Simulation summary

compound; case; method; local magnetic moment in the atomic spheres of the Nb at 142.44 fs [Bohr magnetons]; local magnetic moment in the atomic spheres of the Nb at 178.44 fs [Bohr magnetons]; local magnetic moment in the atomic spheres of the Nb at 226.44 fs [Bohr magnetons]
bare Nb(100) slab; recoil ejection of Nb from the surface, single trajectory, 7.7 eV recoil of the topmost Nb atom along the outward surface normal, 9 Nb–Nb bonds to the substrate, cell area 0.87 nm², T = 0 K; r2SCAN molecular dynamics; 3.36; 3.40; 3.42